DFT results

alpha-GaN, Al substituting for Ga paired with Mn substituting for Ga, charge 0, spin 2, about Cs symmetry, nucleus: Ga with 4 N at 1.92 to 1.95 Å, 3.22 Å from the atom with the most spin, mean of 2 alike
functional: DD-PBE0 on HSE06 geometries
⁶⁹Ga quadrupole coupling constant: 3.00 MHz
Voronoi spin population of the atom: 0.012 electrons